[optB88-vdW//r2SCAN+rVV10] Ru(0001) with a (2×2) overlayer of 0.25 ML O in hcp hollow sites, reaction Ru(tmm)(CO)3 → Ru(tmm)(CO)2* + CO* (Ru(tmm)(CO)3 = tricarbonyl(trimethylenemethane)ruthenium), 1.01 nm² supercell (remark: not checked against measurements): energy change of reaction from isolated reactants to adsorbed products = -2.68 eV
[RPBE//rev-vdW-DF2] the reaction MoO(acac)* → Mo(acac)* + O* on Mo(111), acac: acetylacetonate (remark: this method puts whole depositions too far uphill): ΔE_rxn (species adsorbed separately) = 0.37 eV